Calculated properties

An O atom (neighbours Ga at 1.84 Å (which has 4 O), Ga at 1.85 Å (4 O), Zn at 2.05 Å (5 O); 3.44 Å from the defect) at an O vacancy (charge 0; the missing O was bonded to 2 In and 1 Ga; nearest metals In at 1.5 Å, In at 2.0 Å, Ga at 2.9 Å, Ga at 3.2 Å and In at 3.2 Å) in underdense amorphous InGaZnO₄ of density 5.53 g/cm³ was studied in HSE06 ΔSCF on r2SCAN geometries (remark: not checked against measurements; a learned potential made the glass), where its O 1s BE shift vs. mean O BE of the defect-free film equals -0.08 eV.